Simulation summary

Calculations on orthorhombic KFeIrF7 (Imma) with r2SCAN yield a largest site-resolved magnetic moment of 3.88 μ_B, a saturation magnetization of 0.00 T and an energy advantage of parallel spin alignment over the best alternative arrangement of -38 meV per magnetic atom.
Calculations on cubic Ba2CrTaO6 (Fm-3m) with r2SCAN+U yield a magnetic moment of 0.0 μB per atom.